Calculated properties

rev-vdW-DF2 gives MoI4 adsorbed on Zn-precovered Mo(110) with 14.3 Zn atoms per nm² (supercell area of 1.12 nm²) a nearest-neighbour Mo_ads–Zn_surf distance of 2.62 Å, a nearest-neighbour I_ads–Zn_surf distance of 2.84 Å and a maximum Mo-I bond length within the adsorbate of 2.85 Å.